First-principles data

Within r2SCAN, Y₃GaTe₂ in Immm is found to have a shear elastic modulus of 35 GPa and a Young's modulus (Y) of 89 GPa. Within r2SCAN, AgCdVO4 in Pnma is found to have a shear elastic modulus of 32 GPa and a Young's modulus (Y) of 86 GPa. Within r2SCAN, CdIn2GeN4 in I-42m is found to have a shear elastic modulus of 63 GPa and a Young's modulus (Y) of 166 GPa. Ba3V2O7 in I4/mmm was studied in r2SCAN, where its shear elastic modulus equals 63 GPa and its Young's modulus (Y) equals 163 GPa. Fe₃Rh₄Si in I4/mmm was studied in r2SCAN, where its shear elastic modulus equals 88 GPa and its Young's modulus (Y) equals 233 GPa. LiSrPd2As2 in P-3m1 was studied in r2SCAN, where its shear elastic modulus equals 33 GPa and its Young's modulus (Y) equals 87 GPa. AgMgGaTe₃ in Cc was studied in r2SCAN+rVV10, where its shear elastic modulus equals 15 GPa and its Young's modulus (Y) equals 40 GPa. Within r2SCAN+rVV10, Cu₈Ge in Cmcm is found to have a shear elastic modulus of 54 GPa and a Young's modulus (Y) of 145 GPa.